Q: What does HSE06 hybrid DFT give for a Si vacancy near the interface of HfO2/SiO2 on Si(001) (3.0 Å into the Si from interface 1, the upper (001) face of Si against SiO2) (remark: one site in one model; shallow levels aren't counted; a nearby site is lower; a lower state of another sort isn't counted)?
A: The preferred charge state for a Fermi level at the Si valence-band edge is 1 e and the q at E_F = E_CBM of Si is -2 e.

Q: What does r2SCAN meta-GGA give for the Σ85 (13 1 0)[001] symmetric tilt grain boundary in bcc Mo (remark: not checked against measurements; may depend on the cell's size)?
A: The Griffith work of fracture to the crystal's plain, relaxed surfaces is 5.74 J m-2.

Task: estimate the ωB97M-V/SMD//B3LYP-D4 result for TS2 for the aqueous H₂O₂ oxidation of the Ge-Si bond in the GeH₂(SiH₃)-SiH₃ cluster model of SiGe (6 further explicit waters, etchant at 1 mol/L, multistep oxidation; at this point: Ge-Si breaks).
Answer: WBI of the Ge–Si bond to the leaving group 0.29, IAO charge on the central Ge atom -0.34 e and IAO-derived partial atomic charge on the Si being displaced 0.87 e

Task: estimate the r2SCAN meta-GGA result for polar orthorhombic (Pca21) HfO2 with Mg on 3.12% of the cation sites, compensating vacancies on 1.56% of the O sites and uncompensated vacancies on 1.56% of the O sites (stress-free, one quasi-random Hf31MgO62 cell, uniform polarization reversal with oxygen crossing the cation planes, through Pbcm) (remark: the same calculation in r2SCAN+rVV10 missed its lab check; real films switch at far lower fields).
Answer: intrinsic coercive field for forward switching, from the steepest slope of the energy path 18.2 MV/cm and backward-switching intrinsic E_c, from the steepest gradient of the energy–polarization path 17.8 MV/cm

Task: estimate the rev-vdW-DF2 result for the decomposition of adsorbed SiCl₄ to adsorbed SiCl₃ and adsorbed Cl on silicon-terminated tetragonal MoSi₂(112) with 16.9 extra silicon atoms preadsorbed per square nanometer (lateral cell area: 1.24 nm²) (remark: this method missed its lab check on clean surfaces' barriers; the surface itself rearranges; the layer rearranges into a lower form than its reference; the layer has a lower arrangement that the search missed; counts from the reactant's rearranged layer; DFT didn't follow the whole path).
Answer: forward activation barrier from the adsorbed reactant 0.39 eV

Q: What does HSE06 (partly with r2SCAN force constants) + T-matrix and Boltzmann transport give for Cᵢ in beta-Si₃N₄ (P6₃/m) (charge state -2, free-carrier scattering neglected, defect concentration 1 × 10²⁰ cm⁻³, directionally averaged) (remark: the same calculation in r2SCAN missed its lab check on dopants that give free carriers; the defect's scattering is probably a little low; this method makes the pure crystal's conductivity far too high)?
A: The 300 K thermal resistivity rise due to defects is 6.7 m K/kW.

Task: estimate the binary-encounter-Bethe (BEB) theory on G0W0 levels//ωB97X-D3(BJ) result for gaseous MoCpH(CO) (name: carbonyl(cyclopentadienyl)hydridomolybdenum) (remark: not checked against measurements).
Answer: Maxwellian electron-impact ionization rate coefficient at T_e = 2 eV 1.8e-15 m³/s, Maxwellian electron-impact ionization rate coefficient at T_e = 3 eV 9.5e-15 m³/s, Maxwellian electron-impact ionization rate coefficient at T_e = 5 eV 4.4e-14 m³/s and Maxwellian electron-impact ionization rate coefficient at T_e = 10 eV 1.9e-13 m³/s

Q: What does r2SCAN+rVV10 give for Sc,Mo-codoped polar orthorhombic ZrO₂ (Pca2₁) with 12.5% Sc and 6.25% Mo on the cation sites (zero stress, single Zr₂₆Sc₄Mo₂O₆₄ SQS, single domain, axis 1 ∥ long axis, axis 3 ∥ P (fluorite reference)) (remark: not checked against measurements)?
A: The stiffness tensor element c11 is 309 GPa, the stiffness tensor element c22 is 349 GPa, the stiffness tensor element c33 is 356 GPa, the stiffness tensor element c23 is 110 GPa, the stiffness tensor element c13 is 83 GPa and the stiffness tensor element c12 is 110 GPa.

Q: What does HSE06//r2SCAN+rVV10 give for the reaction HCl(g) → HCl(surface, split or whole) on clean (110) surface of rutile-phase GeO₂ following HCl adsorption to a coverage of 1.9 molecules/nm² (A = 1.07 nm² per surface cell) (remark: not checked against measurements; sensitive to the slab's thickness)?
A: The average ΔE of reaction over the coverage range from zero to the present coverage is -1.51 eV and the average reaction energy from 0.9 per nm² to this coverage is -1.52 eV.

Q: What does PBEsol on HSE06 geometries give for Sb_Hf in HfSiO₄ (I4₁/amd) (charge 0, spin 1/2, about D2d symmetry, nucleus: O with 1 Si at 1.62 Å and 2 Hf at 2.11 to 2.27 Å, 4.54 Å from the atom with the most spin, mean of 4 alike) (remark: this charge is never the stable one)?
A: The a_iso(¹⁷O) is -7.21 MHz, the ¹⁷O anisotropic hfi parameter (A∥ − a)/2 is -2.15 MHz and the net spin within the atom's Voronoi cell is 0.013 electrons.

Q: What does harmonic transition-state theory on RPBE//rev-vdW-DF2 give for Al(N(CH₃)₂)(EtCp)* → Al(N(CH₃)₂)* + (EtCp)* at the Al/Ru-terminated RuAl(110) surface (remark: the barrier may be far too high, as the top wasn't joined to the reactant; no saddle, as the path falls straight to the products)?
A: The log10(k_rev/s⁻¹) at 300 °C, per site at unit coverages is 3.9.

Q: What does r2SCAN+rVV10 give for OH/H₂O-terminated AlN(0001) (3:1, one ligand on every top Al) after HF adsorption at 8.0 nm⁻² (A = 1.00 nm² per surface cell) (remark: a rebuilt layer, which a real surface needn't reach; the polar slab has an unscreened field; the starting surface has a lower form)?
A: The average Bader charge, before surface modification, on surface N atoms that receive 1 added H is -2.49 e, the mean QTAIM (Bader) atomic charge of surface N in the modified surface, 1 added H attached is -2.06 e, the initial mean bond distance to back-bonded Al neighbors, intact bonds, for surface N that takes up 1 added H is 1.883 Å and the mean bond distance from surface N carrying 1 added H to its back-bonded Al neighbours, intact bonds, after modification is 1.888 Å.

Task: estimate the LAK on r2SCAN geometries result for an In atom (bonded to 6 O at 2.11 to 2.40 Å) in amorphous indium-zinc oxide (1:1 In:Zn) (defect-free, melt-quenched sample 5) (remark: such values missed their lab check, which had only other elements; a learned potential made the glass).
Answer: C_Q (e²qQ/h) of ¹¹⁵In -205 MHz

Q: What does PBEsol on r2SCAN+rVV10 geometries give for the short-circuited ZrB₂/wz-Ga₀.₆₇Sc₀.₃₃N/ZrB₂ heterostructure (B-terminated electrodes, all layers (0001)-oriented) (8-cation-plane alloy film, zigzag-chain minority-cation order, AlB₂-type ZrB₂ strained to match, abrupt contacts, single-domain state) (remark: not checked against measurements)?
A: The out-of-plane electric field in the film (negative when opposite to the polarization) is 4.9 MV/cm.

Q: What does RPBE//rev-vdW-DF2 give for the reaction (Cp)* → cyclo[CCHCHCHCH]* + H* on Mo/N-terminated β-Mo2N(001)?
A: The forward activation barrier from the adsorbed reactant is 0.61 eV.

Task: estimate the transition-state theory on HSE06-D3(BJ)//r2SCAN+rVV10 with a ωB97M-V cluster correction result for the reaction O-Ta(NMe2)4* + H2 → O-TaH(NMe2)3* + HNMe2 (co-reactant's ligand exchange; following O-H* + Ta(NMe2)5 → O-Ta(NMe2)4* + HNMe2; the grafted Ta is bonded to one O of the surface) on α-cristobalite SiO₂(101) surface with 4.9 single silanol groups/nm² (lateral cell size 1.63 nm²) (remark: r2SCAN+rVV10 missed its lab check on barriers).
Answer: log10 of the reaction rate per free site (s⁻¹) from the gas phase at 1 Torr and 100 °C -10.0, log10 of the reaction rate per free site (s⁻¹) from the gas phase at 1 Torr and 200 °C -7.1, log10 of the reaction rate per free site (s⁻¹) from the gas phase at 1 Torr and 300 °C -5.3 and log10 of the reaction rate per free site (s⁻¹) from the gas phase at 1 Torr and 400 °C -3.9

Task: estimate the LAK with a full core hole on r2SCAN geometries result for an O atom (neighbours Zn at 1.92 Å (which has 4 O), In at 2.05 Å (5 O), In at 2.12 Å (5 O); 2.5 Å from the defect) at an O vacancy (charge +2; the missing O was bonded to 3 In and 1 Zn; nearest metals In at 2.3 Å, In at 2.5 Å, In at 2.6 Å, In at 2.8 Å and Zn at 2.9 Å) in amorphous indium-zinc oxide (2:1 In:Zn) (convolved with a 1 eV broadening function, energies calibrated on the observed peak of ZnO) (remark: such values missed their lab check; a learned potential made the glass; includes a lasting rearrangement of the glass).
Answer: O K-edge NEXAFS peak position (5th of 5) 545.5 eV

Task: estimate the r2SCAN with semicore states result for an O atom (bonded to 4 Zn at 1.88 to 2.06 Å) in amorphous gallium-zinc oxide (1:2 Ga:Zn) (defect-free, melt-quenched sample 5) (remark: such values missed their lab check; a learned potential made the glass; the sign means little, as η is near 1).
Answer: ¹⁷O quadrupolar coupling constant C_Q -1.01 MHz

Q: What does rev-vdW-DF2//r2SCAN+rVV10 give for the etch step (*Ge)(*Si)(*SiH)GeH + F2(g) → (*Si)(*SiH)GeHF + *GeF (F2 breaking the Ge-Ge back bond) on H/Si₀.₅Ge₀.₅(100)-(2×1) at a coverage of one H on each dimer atom (at the Ge initially bonded to H (1.54 Å), Si (2.40 Å), Si (2.46 Å) and Ge (2.44 Å), breaking its 2.44 Å bond, 1.22 nm² cell) (remark: not checked against measurements; one random arrangement of the alloy)?
A: The energy of reaction (infinitely separated reactants to product) is -5.28 eV.

Q: What does RPBE//rev-vdW-DF2 give for the reaction Ru(Me-amd)2(CO)2* → Ru(Me-amd)(CO)2* + Me-amd* on Ru(0001) precovered with 1.9 Me-amd per nm² (1.59 nm² cell, Me-amd: N,N'-dimethylacetamidinate) (remark: the clean surface was searched harder than the layer; it binds differently on the clean surface)?
A: The transition-state energy relative to that on the clean surface, both referenced to the gas phase is 3.15 eV.

Q: What does r2SCAN on r2SCAN+rVV10 geometries give for 2H-phase WSe₂ (P63/mmc) with 3.12% Re-for-W substitution (dopant concentration 5.0×10²⁰ cm⁻³) (bulk, supercell with neutral dopants, fixed undoped r2SCAN+rVV10 lattice, Wyckoff site symmetry mm2, spin-orbit coupling omitted) (remark: not checked against measurements; another form is close in energy, and other methods may prefer it; the conduction band edge is ill-defined)?
A: The energy change from undoped to doped crystal for the lowest majority-spin sublevel of the conduction band minimum is -0.382 eV, the spectral weight of the lowest-energy component of the split conduction band edge E_c for majority-spin electrons is 19 %, the change in energy on doping of the second-lowest component of the split majority-spin conduction band edge is 0.012 eV, the majority-spin weight of the second-lowest level split from the CBM is 46 %, the doping-induced shift of the third-lowest level into which the conduction band edge splits, majority spin is 0.110 eV and the spectral weight of the third-lowest level into which the conduction band edge splits, majority spin is 33 %.

Q: What does r2SCAN meta-GGA give for oxygen vacancy near the a-HfO₂/a-Al₂O₃ interface (1.9 Å from interface 1 on the amorphous HfO₂ side) (remark: one site in one model; a metastable level in HSE06; the same calculation in HSE06 missed its lab check)?
A: The ε(+1/0) − E_VBM, a-HfO₂ is 3.24 eV.

Q: What does r2SCAN molecular dynamics give for the O knock-on in ZnGaInO₄ (Ga/Zn-ordered layered cell with b shortest and c longest, coordinated by 2 Ga and 2 Zn, 182-atom cell, 0 K, kick direction [0.73 1 0.09], 38° off the closest bond direction, missing the O atom 3.2 Å downrange by 0.5 Å, one MD trajectory at 15.7 eV recoil energy) (remark: may be off, as a trajectory didn't conserve energy well)?
A: The PKA displacement at t = 28.78 fs is 2.47 Å, the PKA displacement at t = 42.28 fs is 2.54 Å, the PKA displacement at t = 63.67 fs is 3.03 Å, the PKA displacement at t = 95.78 fs is 3.76 Å, the PKA displacement at t = 140.77 fs is 4.00 Å and the PKA displacement at t = 208.27 fs is 3.41 Å.

Task: estimate the HISS result for oxygen vacancy near the a-ZrO₂/a-Al₂O₃ interface (1.9 Å into the amorphous Al2O3 from interface 1, total charge +2, reaction: H in the O vacancy + H on a nearby anion → the vacancy + H2) (remark: one path at one site in one model; an end point may not be fully relaxed; the reactants have a lower arrangement; not checked against measurements).
Answer: E_a,fwd 0.30 eV

Task: estimate the HSE06 hybrid DFT result for Mg on Ga's site next to Zn on Ga's site in zinc-blende GaP (F-43m) (charge -1, spin 1/2, about Cs symmetry, nucleus: P with 4 Ga at 2.35 to 2.37 Å, 3.73 Å from the atom with the most spin, mean of 2 alike) (remark: probably depends on the cell's size; the isotropic part lacks core polarization).
Answer: smallest-magnitude principal value of the ³¹P hyperfine tensor -3.79 MHz, intermediate-magnitude principal value of the ³¹P hyperfine tensor -3.99 MHz and largest-magnitude principal value of the ³¹P hyperfine tensor 34.7 MHz

Q: What does ωB97M-V/SMD//B3LYP-D4 give for the intermediate in the aqueous cleavage of the Ge-Ge bond of GeH(GeH3)2-GeH3 (a cluster model of germanium) by HF2⁻ with NH4⁺ (3 further explicit waters, etchant at 1 mol/L, its parts already together, direct path with no adduct; at this point: with the bond broken and a new group on the center)?
A: The Ge-Ge WBO (bond to leaving group) is 0.12, the IAO charge on the central Ge atom is 0.46 e, the IAO-derived partial atomic charge on the Ge being displaced is -0.25 e and the Wiberg bond order of the new Ge–F bond is 0.37.

Task: estimate the TASK on r2SCAN geometries result for 3C-SiC (space group F-43m) doped with 1.5×10²¹ cm⁻³ Mn occupying 3.12% of the Si sites (periodic dopants in charge state q = 0, undoped lattice parameters from r2SCAN, w/o SOC) (remark: not checked against measurements).
Answer: energy shift on doping of the lowest component of the split valence band maximum in the majority-spin channel -0.196 eV, share of the majority-spin VBM spectral weight carried by the lowest split level 80 %, shift of the second-lowest majority-spin VBM-derived level upon doping 1.378 eV and VBM spectral weight in the second lowest of its split levels (majority spin) 14 %

Q: What does RPBE-D3//r2SCAN+rVV10 give for Si(OEt)4 adsorbed on fluorinated anatase TiO2(101), with 5.2 terminal F and 5.2 bridging F per nm² (coverage 0.86 per nm², intact) (remark: not checked against measurements; the gap nearly closes, so it's sensitive to the cell and method)?
A: The ΔE_ads (negative means binding) is -0.62 eV.

Task: estimate the RPBE//r2SCAN+rVV10 result for the reaction TiCl4 → TiCl3* + Cl* (dissociative adsorption) on unpassivated Au(111) surface (lateral cell area of 1.16 nm²) (remark: r2SCAN+rVV10 missed its lab check on barriers).
Answer: activation barrier from the adsorbed state 1.25 eV, TS energy vs. separated reactants 1.70 eV, reverse activation barrier E_a(rev) 0.12 eV and overall activation energy, largest rise from any state to a later one 1.70 eV

Q: What does rev-vdW-DF2 give for the reaction Rh(cod)(Cp)* + O* → Rh(cyclo[CCHCHCHCH])(cod)* + OH* on Rh(100) (cod: 1,5-cyclooctadiene)?
A: The r(C···H) of the scissile bond in the transition structure is 1.48 Å, the TS H···O distance (bond formation) is 1.16 Å, the magnitude of the imaginary frequency at the transition state in the rigid-slab approximation is 974 cm⁻¹, the Bader charge on the adsorbate in the transition state (net) is -0.63 e and the ZPE correction to E_a,fwd is -0.12 eV.

Q: What does r2SCAN+rVV10 give for isolated Sr atom on free-standing monolayer h-BN with a 55-77 Stone-Wales defect (adsorbed state reached from the upper face, periodic substrate layer of 72 atoms) (remark: the atom heals the defect)?
A: The ε_HOMO relative to E_vac on the atom's side is -3.63 eV and the absolute LUMO level on the vacuum scale, atom side is -1.44 eV.

Task: estimate the TASK result for a Si dangling bond (backed by three Si) with added S near the interface of SiO2 on Si0.75Ge0.25(001) strained to Si (Si₀.₇₅Ge₀.₂₅ side of interface 2, d = 0.8 Å) (remark: one site in one model; one charge is only metastable; a lower structure may be missing; the passivant also bonds to other atoms; the defect moves or rebonds away from this site; a nearby site is lower; the same calculation in HSE06 missed its lab check).
Answer: ε(+1/0) − E_VBM, Si₀.₇₅Ge₀.₂₅ -0.14 eV